Simulation summary

Crystal; System; Functional; Remark; D(0 K) [eV]
gas-phase release of a singly charged fluorine cation from BFBr⁺ to form BBr; -; ωB97M-V//ωB97X-D3(BJ); not checked against measurements; 15.27
gas-phase dissociation ZnMe(CF3)⁻ → ZnMe + CF3⁻; -; ωB97M-V//ωB97X-D3(BJ); not checked against measurements; 1.60
O loss from GeOBr₂⁺ to give GeBr₂⁺ in the gas phase; -; ωB97M-V//ωB97X-D3(BJ); not checked against measurements; 2.93
the gas-phase dissociation ZrCl(OMe)⁻ → Zr(OMe)⁻ + Cl; -; ωB97M-V//ωB97X-D3(BJ); not checked against measurements; 5.87
gas-phase dissociation SbMe2(NHMe)⁻ → SbMe2⁻ + NHMe; -; ωB97M-V//ωB97X-D3(BJ); "not checked against measurements; the ion is at best metastable"; 0.92
breakup of the free Al(SiH₃)₂⁻ ion into separated Al(SiH₃) and SiH₃⁻ fragments; -; ωB97M-V//ωB97X-D3(BJ); not checked against measurements; 2.02
gas-phase dissociation Sb(vinyl)2⁺ → Sb(vinyl) + C2H3⁺; -; ωB97M-V//ωB97X-D3(BJ); not checked against measurements; 4.00
Cl loss from MgClI⁺ to give MgI⁺ in the gas phase; -; ωB97M-V//ωB97X-D3(BJ); not checked against measurements; 2.50
gas-phase bond cleavage in CF₃SH⁺ yielding neutral H and a rearranged isomer of CF₃S⁺; parent molecule: trifluoromethanethiol; ωB97M-V//ωB97X-D3(BJ); not checked against measurements; 2.51
dissociation of YCl₂I⁻ into YCl₂⁻ and I in the gas phase; -; ωB97M-V//ωB97X-D3(BJ); not checked against measurements; 3.81
gas-phase dissociation WCl5(SMe)⁻ → WCl5⁻ + SMe; -; ωB97M-V//ωB97X-D3(BJ); "not checked against measurements; far from the other functionals"; 1.76
gas-phase release of a singly charged oxygen cation from IrOCl₃⁺ to form IrCl₃; -; ωB97M-V//ωB97X-D3(BJ); not checked against measurements; 7.32
gas-phase dissociation ZnMe(CF3)⁻ → Zn(CF3) + CH3⁻; -; ωB97M-V//ωB97X-D3(BJ); not checked against measurements; 3.29
the gas-phase dissociation NiH(acac)⁻ → Ni(acac)⁻ + H; acac: acetylacetonato; ωB97M-V//ωB97X-D3(BJ); not checked against measurements; 3.39
dissociation of gaseous Ga(NCO)₃⁻ into Ga(NCO)₂⁻ and NCO; -; ωB97M-V//ωB97X-D3(BJ); not checked against measurements; 3.07
dissociation of S(OH)₂⁺ into S(OH)⁺ and OH in the gas phase; -; ωB97M-V//ωB97X-D3(BJ); not checked against measurements; 3.81